A sheet of ordered As2Se1.5S1.5 (uniaxial strain ε_xx = +1%, x ∥ shortest lattice vector) was studied in GLLB-SC, where its electron band mass equals 0.99 m_0. Within PBEsol, Cs2HgCl4 in P21 (biaxially strained by +0.8% in the (010) plane) is found to have an electron band mass of 0.64 m_0. Within MACE-MPA-0 (machine-learned potential), YAP (YAlO3) is found to have an energy relative to the Pm-3m phase of -122.2 meV/atom. Within WC, FeCoNi6 in P4/mmm is found to have a computed band gap of 0.00 eV. A sheet of GeSe (biaxial strain ε_∥ = +0.75%) was studied in PET-OMat-S (machine-learned potential), where its strain energy per atom equals 0.714 meV/atom and its mean in-plane stress (σ_xx + σ_yy)/2 (negative in compression) equals 0.349 N/m. Within r2SCAN, CoNi3Si8 in Pm-3m is found to have a mean atomic volume of 12.8 Å³/atom. MgS2 in R-3m (started as R-3m) was studied in r2SCAN, where its mean atomic volume equals 20.5 Å³/atom. HfO2 in P42/nmc (+2% biaxial strain in the (001) plane, other dimensions held) was studied in PBE, where its mean NN distance equals 2.092 Å, its smallest first-neighbour distance of oxygen equals 2.092 Å and its first-shell O bond distance (max.) equals 2.092 Å. Within PBE, SrNbO3 in P4/mbm is found to have an enthalpy of formation of -2.96 eV/atom. Within PET-OMAD-S (machine-learned potential), InGaAsBi in Pmm2 is found to have a mean atomic volume of 29.8 Å³/atom. LiBO2 in P21/c was studied in BLYP (remark: doubtful: it includes the strain energy of another functional's geometry), where its enthalpy of formation equals -2.53 eV/atom. In the lab, it shows a formation enthalpy of -1032.2 kJ/mol (298.15 K). Within RPBE, MgMnF4 in Cmmm is found to have an electron band mass of 0.51 m_0. GaN ([1-100]–[0001] shear strain: +4.5%) was studied in GW (G0W0@PBE), where its computed band gap equals 2.94 eV. In experiments on unstrained GaN (hexagonal, P63mc), the band gap is 3.45 eV. NbV2MoS6 in R3 was studied in PBEsol, where its DOS near E_F (about ±0.2 eV) equals 0.689 states/eV per atom. Mo3Co in P4/mmm (at the lattice parameters of Fe3Co) was studied in LDA (VWN), where its net spin moment equals 0.20 Bohr magnetons per atom. CuZnO2 in R3m was studied in SevenNet-l3i5 (machine-learned potential), where its mean atomic volume equals 12.2 Å³/atom. Within PET-OMat-S (machine-learned potential), MgCd2ZnSe4 in Imm2 is found to have an enthalpy of formation of -0.79 eV/atom. Co2Ni3Si10 in I4/mmm (at 6 GPa) was studied in GFN1-xTB (tight binding), where its mean atomic volume equals 13.7 Å³/atom. Ga6P5As in P3m1 was studied in PBE0, where its computed smallest valence-to-conduction band gap at the same k-point equals 2.839 eV. Within HSE06, Cd3SeTe2 in Imm2 is found to have a computed band gap of 1.44 eV. Within PBE, Ge2ZrTiO6 in Pmm2 is found to have a computed smallest valence-to-conduction band gap at the same k-point of 2.129 eV. Bi3AsO7 in P-1 (biaxially strained by -0.5% in the (001) plane) was studied in PBE, where its cell parameter a equals 6.416 Å, its b-axis length equals 7.106 Å, its c-axis length equals 7.590 Å, its ρ_calc equals 8.381 g/cm³, its mean NN distance equals 2.007 Å and its smallest first-neighbour distance of arsenic equals 1.835 Å. Ti3N2O3 in Cmcm (at the lattice parameters of Zr3N2O3) was studied in PBE0, where its computed smallest valence-to-conduction band gap at the same k-point equals 4.016 eV. Within PBEsol, ZrAl in P4/mmm is found to have a lowest zone-centre optic mode frequency (negative when imaginary) of 239.0 cm^-1.